- rock-salt BaS, -1% uniaxial strain along [110]: PW91 strain energy per atom 0.598 meV per atom, uniaxial stress (tension positive) -0.554 GPa
- K₃VBi₂O₉ [P4/mmm]: PET-OMat-S (machine-learned potential) atomic volume 14.5 Å^3/atom
- rock-salt SnSe [Fm-3m]: DFT (PBEsol) (remark: without LO-TO splitting) highest Γ-point phonon frequency 39 cm^-1
- chalcopyrite CdSiAs2 [I-42d], +1.5% biaxial strain in the (001) plane: PET-OMat-S+D3(BJ) (machine-learned potential) strain energy per atom 2.532 meV per atom, average in-plane normal stress (+ tensile, − compressive) 1.067 GPa